First-principles data

CsNa$_2$Bi [R$\bar{3}$m] was studied in MS-PBEl (remark: doubtful: the gap is so narrow that the bands may be crossed or inverted), where its computed direct gap E$_g$,dir equals 0.080 eV.
TiZr$_2$S$_3$Se$_3$ [P3m1] was studied in PBEsol (remark: doubtful: it includes the strain energy of another functional's geometry), where its formation energy per atom equals -1.42 eV atom⁻¹.
Within PBEsol, AgLaY [Cmcm] (in the MgLaY lattice) is found to have a near-Fermi-level density of states (DOS, window half-width ≈ 0.2 eV) of 1.224 states/eV per atom.
Ti$_5$Mo$_4$Al [P4/mmm] was studied in r²SCAN, where its near-Fermi-level density of states (DOS, window half-width ≈ 0.2 eV) equals 1.290 states/eV per atom.
Within HSE06, Cd$_2$ZnSeTe$_2$ [I$\bar{4}$m2] ([001], [100] shear strain component = +2.4%) is found to have a computed E$_g$ of 1.45 eV.
Within r²SCAN, CaSnO$_2$ [Pmmn] is found to have an electron band mass of 0.41 mₑ.
Within optB88-vdW, SrPbC4N4S4 [C2] (remark: doubtful: it includes the strain energy of another functional's geometry) is found to have a formation energy per atom of -0.34 eV atom⁻¹.
Within PBEsol+DMFT, ZnCo$_2$Ga [Fm$\bar{3}$m] is found to have a maximum long-time d-shell magnetic moment in the paramagnetic phase of 0.162 μB, a largest unscreened (instantaneous) d-shell local moment of 1.363 μB and a mass enhancement factor of 1.513.